First-principles data

With SevenNet-l3i5 (machine-learned potential), we obtain for SnMg2GeS6 [R3] a lowest optical phonon at the zone centre (negative if imaginary) of 79.22 cm⁻¹.
With DFT (r2SCAN), we obtain for Mg3HgSe3Te [P3m1] a density of 4.630 g/cm³, a mean distance to the nearest neighbour of 2.627 Å, a lattice constant a of 4.342 Å, a lattice constant c of 14.02 Å and a mean distance from the Mg site to its 4 nearest neighbours of 2.622 Å.